crystal	symmetry	system	method	remark	result
NaBa2Cu3As3	P-62m	wavelength: 1550, thickness: 10	r²SCAN, for the best-conducting or the mean polarisation	-	lowest plasmon energy (best-conducting or mean polarization) 1.39 eV; photon energy at which the imaginary part of the interband dielectric function reaches 1 (highest-conductivity polarization or polarization average) 0.31 eV
NaHg	Pm-3m	-	r²SCAN, for the best-conducting or the mean polarisation	-	lowest plasmon energy (best-conducting or mean polarization) 2.74 eV
Ti2InN	P63/mmc	-	r²SCAN+rVV10, for the best-conducting or the mean polarisation	-	lowest plasmon energy (best-conducting or mean polarization) 14.55 eV
BaAl6Ge2	P4/mmm	wavelength: 532, thickness: 10	PBEsol, for the best-conducting or the mean polarisation	-	lowest plasmon energy (best-conducting or mean polarization) 12.56 eV
RaZn2	P6/mmm, #191	-	r²SCAN, for the best-conducting or the mean polarisation	-	lowest plasmon energy (best-conducting or mean polarization) 7.29 eV
Lu4NH4	P3m1, #156	-	r²SCAN+rVV10, for the best-conducting or the mean polarisation	-	lowest plasmon energy (best-conducting or mean polarization) 16.55 eV
YSeS	P4/nmm, #129	wavelength: 633, thickness: 10	PBE, for the best-conducting or the mean polarisation	-	lowest plasmon energy (best-conducting or mean polarization) 2.35 eV
CoSn2	Fm-3m	-	r²SCAN, for the best-conducting or the mean polarisation	-	lowest plasmon energy (best-conducting or mean polarization) 15.50 eV
KCu2S2	Pnnm, #58	wavelength: 633, thickness: 10	r²SCAN, for the best-conducting or the mean polarisation	-	lowest plasmon energy (best-conducting or mean polarization) 2.06 eV
AcB6	Pm-3m	-	r²SCAN, for the best-conducting or the mean polarisation	-	lowest plasmon energy (best-conducting or mean polarization) 1.99 eV
Li3Pd3InGe5	Pbam, #55	wavelength: 800, thickness: 10	r²SCAN, for the best-conducting or the mean polarisation	above a zero of ε1 at 0.62 eV that is too damped to count	lowest plasmon energy (best-conducting or mean polarization) 15.86 eV
Ba2Sb	I4/mmm, #139	-	r²SCAN+rVV10, for the best-conducting or the mean polarisation	above a zero of ε1 at 0.91 eV that is too damped to count	lowest plasmon energy (best-conducting or mean polarization) 9.01 eV
ThSbTe	P4/nmm, #129	-	r²SCAN, for the best-conducting or the mean polarisation	-	lowest plasmon energy (best-conducting or mean polarization) 16.09 eV
BaPt2Sb2	P4/nmm	-	r²SCAN, for the best-conducting or the mean polarisation	-	lowest plasmon energy (best-conducting or mean polarization) 13.08 eV
K9Ca3Rh4Si4	P4/mmm	-	r²SCAN, for the best-conducting or the mean polarisation	-	lowest plasmon energy (best-conducting or mean polarization) 4.64 eV
MgSc3Hf4N8	R-3m, #166	-	r²SCAN, for the best-conducting or the mean polarisation	-	lowest plasmon energy (best-conducting or mean polarization) 2.23 eV
ThTc3C	Pm-3m, #221	wavelength: 633, thickness: 10	PBEsol, for the best-conducting or the mean polarisation	-	lowest plasmon energy (best-conducting or mean polarization) 12.64 eV
Ge2SbTe2	I4/mmm, #139	-	r²SCAN, for the best-conducting or the mean polarisation	above a zero of ε1 at 0.11 eV that is too damped to count	lowest plasmon energy (best-conducting or mean polarization) 5.72 eV
CaCu2Ge2	I4/mmm, #139	-	r²SCAN, for the best-conducting or the mean polarisation	above a zero of ε1 at 1.95 eV that is too damped to count	lowest plasmon energy (best-conducting or mean polarization) 15.23 eV
TlBa2TeO6	Fm-3m, #225	wavelength: 633, thickness: 200	PBEsol, for the best-conducting or the mean polarisation	-	lowest plasmon energy (best-conducting or mean polarization) 1.11 eV; photon energy at which the imaginary part of the interband dielectric function reaches 1 (highest-conductivity polarization or polarization average) 1.12 eV
NaAuSb	F-43m, #216	-	r²SCAN, for the best-conducting or the mean polarisation	above a zero of ε1 at 2.28 eV that is too damped to count	lowest plasmon energy (best-conducting or mean polarization) 11.64 eV
Zr4ON4	I4/m, #87	-	r²SCAN, for the best-conducting or the mean polarisation	-	lowest plasmon energy (best-conducting or mean polarization) 2.40 eV
TiSnS2	R-3m, #166	-	r²SCAN+rVV10, for the best-conducting or the mean polarisation	-	lowest plasmon energy (best-conducting or mean polarization) 7.73 eV
Li5CuIn3	P3m1, #156	-	r²SCAN, for the best-conducting or the mean polarisation	above a zero of ε1 at 2.33 eV that is too damped to count	lowest plasmon energy (best-conducting or mean polarization) 11.57 eV